Calculated properties

1. Si (elemental silicon) (space group Fd-3m), Na_i at the core of the undissociated 60° dislocation, Burgers vector 1/2⟨110⟩, line along ⟨110⟩, glide plane (111), core structure: glide set, with a 5/7 ring and its core atoms paired along the line, one defect per 15.4 Å of line: DFT (r2SCAN) (remark: this method missed its lab check) defect–dislocation interaction energy, attraction counted as positive, Fermi energy 0.21 eV above the valence band edge 1.96 eV, defect–dislocation interaction energy, attraction counted as positive, Fermi energy 0.34 eV above the valence band edge 1.96 eV